PET-OMat-S (machine-learned potential) gives the (110) facet of HfTiGe2Si2 (F222) (film 4.3 angstroms in thickness) an E_surf of 1.15 J/m^2.
MACE-MPA-0 (machine-learned potential) predicts that the (001) facet of pyrite-type CuSe2 (film 6.0 angstroms in thickness) has an E_surf of 0.12 J/m^2.
GGA-PBEsol gives the (0001) facet of phenacite-type Ge3N4 (film 7.8 angstroms in thickness) (remark: doubtful: it includes the strain energy of another functional's geometry) an E_surf of 2.11 J/m^2.
PBEsol+D3(BJ) gives the (11-20) facet of In2NAs (P3m1) (film 7.7 angstroms in thickness) (remark: doubtful: it includes the strain energy of another functional's geometry) an E_surf of 0.57 J/m^2.
GGA-PBEsol predicts that the (100) facet of Zr2Si (I4/mcm) (film 9.8 angstroms in thickness) has an E_surf of 2.66 J/m^2.
vdW-DF2 predicts that the (001) surface of SeS (P4/mmm) (16.5 Å film) (remark: doubtful: it includes the strain energy of another functional's geometry) has an E_surf of -0.08 J/m^2.
SevenNet-0+D3(BJ) (machine-learned potential) predicts that the (110) facet of thortveitite-type Y2Si2O7 (film 16.3 angstroms in thickness) has an E_surf of 1.23 J/m^2.
PW91 gives the (001) surface of α-cristobalite SiO2 (P41212) (7.1 Å film) (remark: doubtful: it includes the strain energy of another functional's geometry) an E_surf of 1.88 J/m^2. Experiment gives SiO2 (phase not stated) a mean surface energy of 0.2577 J/m² (powder, filler surface in air, sum of dispersion and polar components, gravimetric wetting measurement).